Computed values

Task: estimate the PBEsol result for the point defect Ag_Au (site 2 of 3) in Au3Cu3Sn5Bi in P3m1, trigonal (11.1% Ag-doped).
Answer: DOS within ~0.4 eV of EF 0.360 states/eV per atom

Q: What does LDA give for a (110) slab of CsCl-type ZrRu (18.3 Å thick)?
A: The work function Φ is 4.43 eV.

Q: What does AM05 give for the (11-20) surface of Na3N in P6/mmm (6.6 Å film)?
A: The γ_surf is 0.46 J m⁻².

Task: estimate the rev-vdW-DF2 result for NaCl-type YSb.
Answer: DOS within ~0.2 eV of EF 0.145 states/eV per atom